Simulation summary

| compound | symmetry | theory | result |
|---|---|---|---|
| Nb3Ru6In2Ga | Immm | DFT-r2SCAN | mean bond length at the In site for 8-fold coordination 2.743 angstrom |
| L10 MnNi | P4/mmm, No. 123 | r²SCAN+rVV10 | mean density of states in a window of roughly ±0.4 eV centred on EF 0.668 states/eV per atom; maximum local spin moment 3.711 μB |